Q: What does RPBE on r²SCAN geometries give for Rh diffusion via vacancies in TiSi₂ (titanium disilicide) in Fddd, no. 70 (starting from Rh on Si's site and a vacancy of Si, whose lowest pair has Rh moved to Ti's site, axes a < b < c) (remark: the same calculation in r2SCAN missed its lab check)?
A: The activation energy of diffusion at a fixed vacancy concentration is 0.21 eV.

Task: estimate the PBE0-D3(BJ)//ωB97X-D3(BJ) result for the precursor complex in the gas-phase ligand metathesis of Ta(CH₃)₃Cl₂ with SiH₃N(CH₃)₂ yielding Ta(N(CH₃)₂)(CH₃)₂Cl₂ and SiH₃CH₃ (singlet) (remark: not checked against measurements).
Answer: ΔH(298 K) relative to separated reactants -10.8 kJ/mol

Q: What does LAK on r²SCAN geometries give for an O atom (bonded to 2 In and 2 Zn; 2.59 Å from the defect) at an O vacancy holding one H (charge +1; as H on metal; the missing O was bonded to 2 In and 2 Zn; nearest metals Zn at 1.9 Å, In at 2.1 Å, In at 2.2 Å, Zn at 2.7 Å and Zn at 3.4 Å) in a-In-Zn-O (cation ratio In:Zn = 1:2) (remark: such values missed their lab check; a learned potential made the glass; includes a lasting rearrangement of the glass)?
A: The C_Q(¹⁷O) is -1.93 MHz.

Q: What does PBEsol on HSE06 geometries give for Cl on O's site next to Si on Al's site in alpha-Al2O3 in R-3c (charge +1, spin 1/2, about C1 symmetry, nucleus: O with 1 Si at 1.73 Å and 3 Al at 1.87 to 2.18 Å, 1.73 Å from the atom with the most spin) (remark: this charge is never the stable one)?
A: The isotropic part of the ¹⁷O hyperfine tensor is -77.7 MHz, the electron–nuclear dipolar coupling constant T for ¹⁷O (A∥ = A_iso + 2T) is -6.98 MHz, the nuclear quadrupole coupling constant of ¹⁷O is -3.12 MHz and the Voronoi atomic spin population ρ is 0.048 electrons.

Task: estimate the r²SCAN+rVV10 result for SiH(NMe2)3 adsorbed on Si(100)-(2×1), with one F on each dimer atom (coverage 0.85 per nm², intact).
Answer: smallest interatomic distance between non-bonded adsorbate H and surface F atoms 2.33 Å and largest Si-H bond length change upon adsorption 0.025 Å

Task: estimate the PBEsol ΔSCF on HSE06 geometries result for an O atom (bonded to 3 Zr at 2.07 to 2.19 Å; 1.6 Å from the defect's centre; 2.6 Å into the amorphous ZrO2 from the interface) at an O vacancy (charge +2; 4.1 Å into the amorphous ZrO2 from the interface) in a stack of all-amorphous ZrO₂-on-Al₂O₃ stack (remark: atoms' shifts narrowly missed their lab check; one small model of the interface; includes a wider rearrangement of the stack).
Answer: O 1s core-level shift relative to the same atom in the defect-free structure 0.31 eV, initial-state O 1s binding energy shift relative to the same atom in the defect-free structure 0.32 eV and final-state contribution to the O 1s core-level shift relative to the same atom without the defect -0.01 eV

Q: What does r²SCAN give for an O atom (bonded to 2 In and 1 Ga; 3.62 Å from the defect) at an O vacancy (charge 0; the missing O was bonded to 3 In; nearest metals In at 1.9 Å, In at 1.9 Å, In at 2.5 Å, In at 3.0 Å and Ga at 3.4 Å) in amorphous mixed oxide of indium, gallium and zinc in the atomic proportions 3:2:1 (remark: such values missed their lab check; a learned potential made the glass)?
A: The C_Q(¹⁷O) is 5.49 MHz and the electric field gradient asymmetry parameter is 0.88.

Task: estimate the rev-vdW-DF2 result for the reaction ZrCp2Cl2(g) + 9/2 SiH2I2(g) → ZrSi2(s) + 2 CpH(g) + 3/2 SiI4(g) + SiCl2(g) + 2 H2(g) + 3 HI(g) (remark: this method missed its lab check, putting depositions too far uphill).
Answer: reaction energy (electronic) 4.83 eV, ΔrG at 200 °C, pi = 1 bar for every gas 2.33 eV, ΔrG at 300 °C, pi = 1 bar for every gas 1.85 eV and ΔrG at 400 °C, pi = 1 bar for every gas 1.38 eV

Task: estimate the PBE0-D3(BJ)/SMD//B3LYP-D4 result for W–N bond breaking by OH⁻(aq) in the WO₂(OH)-NHWO₂OH cluster model of an oxidized W nitride surface (3 further explicit waters, etchant at 1 mol/L, hydrolysis) (remark: this method missed its lab check; the change with temperature is unreliable; the metal has fewer neighbors than in many solids, so may react far more easily than its film; the metal may hold too few waters; ωB97M-V's barriers on metals are below measured ones; forms with a further bridge, which can be much lower, were left out).
Answer: log10(k_Eyring/s⁻¹) per bond at 80 °C with 1 mol/L etchant 11.6

Task: estimate the optB88-vdW//rev-vdW-DF2 result for the reaction Ni(CH₂CHCH₂)₂* → Ni(CH₂CHCH₂)(CH₂CHCH)* + H* on Ni-terminated δ-Ni₂Si(100) (axes b < a < c) precovered with 2.9 N(CH₃)₂ per nm² (1.05 nm² cell) (remark: the same calculation in rev-vdW-DF2 missed its lab check on clean surfaces' barriers; the layer rearranges into a higher form than its reference, and a lower one may exist; an adsorbed state may be short-lived).
Answer: forward activation barrier from the adsorbed reactant 0.91 eV

Task: estimate the one-shot HSE06 on r²SCAN+rVV10 orbitals and geometries result for a free-standing fluorite (Fm-3m) CeO₂(100) slab with 6 cation layers (with 1 × (O replaced by 2 Cl) on each face per 29 Å² cell) (remark: not checked against measurements).
Answer: surface energy (mean of both faces, relative to the crystal and free HCl and H2O at 0 K) 0.5 J m-2, energy relative to the bulk cubic (fluorite, Fm-3m) phase and free HCl and H2O at 0 K 153.2 meV per cation, energy of the exchange reaction between the bare film and HCl, evolving H₂O, per O replaced by 2 Cl (negative if exothermic) -1.856 eV and change in ionization potential relative to the bare film (from the bulk VBM, averaged over both surfaces) 1.45 eV

Q: What does ωB97M-V/C-PCM//B3LYP-D4 give for H₃PO₄-mediated Si–O bond scission in the SiO₂ model cluster SiF₃-OSiH₃ in water (6 further explicit waters, etchant at 1 mol/L, associative path) (remark: this method missed its lab check; the change with temperature is unreliable)?
A: The log10(k_Eyring/s⁻¹) per bond at 80 °C with 1 mol/L etchant is 2.4 and the log10(k_Eyring/s⁻¹) per bond at 160 °C with 1 mol/L etchant is 2.3.